When the reaction [C6H5N]H* + WOCl4 → [C6H5N]WOCl3* + HCl at a full inhibitor layer of aniline (bound by aniline → C6H6N* + ½ H2; 4.5 per nm²), less one molecule per cell, on clean TiN (100) facet (1.78 nm² periodic slab, gas held at 10 Pa) is calculated with transition-state theory on rev-vdW-DF2//r²SCAN+rVV10 (remark: not checked against measurements; an upper limit; with estimated vibrations), the log10 of the reaction probability per collision (400 °C) is 0.0.